{"formula": "cubic AsB", "case": "C-for-B substitution, defect charge of +1", "xc": "r2SCAN", "onsite force constant Φ_ii of the carbon atom along any direction [eV/Å²]": 16.1}